DFT results

r²SCAN run on Cu₂CdGeTeS₃ (Cm), electron trapped by its own lattice distortion (remark: no self-trapped carrier was found) finished: E_ST = 0.00 eV
r2SCAN+rVV10 with HSE06 band edges run on AgInTeS (Cc), point defect Hᵢ, Δμ at the growth limit of lowest defect ΔH_f (remark: further charges may be stable) finished: ΔH_f (E_F = E_VBM + E_g/2) = 1.23 eV
r²SCAN run on Heusler Au₂ZrIn(100) surface, terminated by half a plane of Au over ZrIn finished: surface energy = 1.28 J m-2
r²SCAN run on hexagonal La₂O₃, Al_La–Zr_La pair finished: binding energy E_b (Al_La[0] + Zr_La[+] → (Al_La–Zr_La)[+], > 0 is attractive) = 0.30 eV, binding energy E_b (Al_La[0] + Zr_La[-] → (Al_La–Zr_La)[-], > 0 is attractive) = 0.51 eV
PBE0 run on o-HfO₂ (Pca2₁), F_O–Zr_Hf pair finished: (+/0) thermodynamic transition level above the valence band edge = 5.72 eV
r2SCAN+U run on Ca₅VO₆(131) surface (C2/m), terminated by Ca₅VO₆ over Ca₅VO₆ finished: surface energy = 0.84 J m-2
r²SCAN run on orthorhombic AgGaS₂(100) surface, terminated by S over Ag finished: surface energy = 0.43 J m-2
r²SCAN run on monoclinic CuNb₂O₆(010) surface (P2₁/c), terminated by half a plane of Cu over O, O, Nb, O, O, Nb, O, O, Cu and O finished: Cu magnetic moment (topmost sites, within atomic spheres) = 0.61 μB
HSE run on TiSn₂O₆(101) surface (P4₂/mnm), terminated by O over Ti, from the bulk band edges finished: electron affinity (EA) = 5.07 eV
r2SCAN+rVV10 with HSE06 band edges run on Bi₃InSe₆ (R3m), point defect V_Bi, under growth conditions most conducive to the defect, on the 3a site at (0, 0, 0) finished: defect formation energy ΔH_D,q (q = +1, E_F = E_V) = 0.78 eV, defect formation energy ΔH_D,q (q = 0, E_F = E_V) = 1.74 eV, defect formation energy ΔH_D,q (q = -1, E_F = E_V) = 1.89 eV, defect formation energy ΔH_D,q (q = -3, E_F = E_V) = 2.15 eV
r2SCAN with HSE06 band edges run on Ca₃(PO₄)₂ (R3̄m), point defect F_O, growth environment most conducive to this defect, lattice site 6c (0, 0, 0.32) finished: ΔH_f (E_F = E_VBM + E_g/2) = 2.32 eV
r²SCAN run on Ba₂NiO₄ (I4/mmm) finished: minimum Ni–O interatomic distance = 1.89 Å, minimum Ba–O interatomic distance = 2.70 Å
r²SCAN run on RuRh₄Al₅(001) surface (P4/mmm), terminated by Al over Ru and, on the other side, terminated by Rh over Al finished: surface energy averaged over both terminations = 2.64 J m-2, tensile surface stress averaged over both faces and all in-plane directions = 0.1 N/m
DD-RSH-CAM run on 4H-SiC (P63mc), interstitial Ni (remark: further charges may be stable) finished: zero-phonon line for hole capture in charge state 0 = 1.71 eV, lattice relaxation energy for hole capture by the 0 charge state = 0.44 eV, average phonon energy for hole capture in charge state 0 = 89 meV, lower-bound Huang-Rhys factor for capture of a hole by the defect with charge 0 = 4.9, crossing-point barrier for nonradiative multiphonon hole capture by the center in charge state 0 = 0.92 eV, PL band maximum ħω_max for radiative capture of a VBM hole in charge state 0 = 1.27 eV
HSE run on MgCd₂Se₂S (Cmc2₁), point defect In_Cd (remark: further charges may be stable) finished: (+/0) thermodynamic transition level above the valence band edge = 2.43 eV, (+/0) thermodynamic transition level below the conduction band edge = 0.04 eV
r2SCAN+rVV10 with HSE06 band edges run on SrLaAgSe₂S (Cmcm), point defect Fe_La finished: zero-phonon line for hole capture in charge state -1 = 1.17 eV, lattice relaxation energy for hole capture by the -1 charge state = 0.39 eV, average phonon energy for hole capture in charge state -1 = 18 meV, lower-bound Huang-Rhys factor for capture of a hole by the defect with charge -1 = 22.5, crossing-point barrier for nonradiative multiphonon hole capture by the center in charge state -1 = 0.38 eV, PL band maximum ħω_max for radiative capture of a VBM hole in charge state -1 = 0.78 eV
r²SCAN run on Ca₃MgO₄(001) surface (Pmmm), terminated by half a plane of CaO over Ca finished: surface LUMO depth below the bulk conduction band minimum = 1.32 eV, mean of the two principal surface stresses (tension positive) = 1.5 N/m
r²SCAN run on diamond cubic Si, In_Si–Sb_Si pair finished: binding energy E_b (In_Si[-] + Sb_Si[+] → (In_Si–Sb_Si)[0], > 0 is attractive) = 0.59 eV
r2SCAN+rVV10 run on Ba₅CaTe₆(131) surface (C2/m), terminated by Te over Ba₅CaTe₄, from the bulk band edges finished: ionization potential = 4.56 eV
r2SCAN with HSE06 band edges run on B3 BeS, point defect F_S, Δμ at the growth limit of lowest defect ΔH_f (remark: further charges may be stable) finished: ΔH_f (E_F = E_VBM + E_g/2) = 1.53 eV
r²SCAN run on kesterite Cu₂BeSnSe₄(102) surface, terminated by 2 Se over Cu₂BeSnSe, from the bulk band edges finished: electron affinity (EA) = 4.91 eV
r²SCAN run on YWN₃(100) surface (P2₁/m), terminated by N over Y finished: outward displacement of the outermost N atoms relative to the slab centre = -0.10 Å
r2SCAN+U run on LaMnTeO₆(011) surface (C2/c), terminated by 2 O over 2 O and MnTe finished: surface energy = 0.92 J m-2
r²SCAN run on BaC₂O₄(100) surface (P1̄), terminated by Ba over 2 O finished: mean of the two principal surface stresses (tension positive) = 0.3 N/m